Simulation summary

tetragonal ThYN₂ (P4/mmm, no. 123) / AM05 (remark: doubtful: it includes the strain energy of another functional's geometry) / enthalpy of mixing ΔH_mix from the Fm-3m end members ThN and YN: 20.79 meV per atom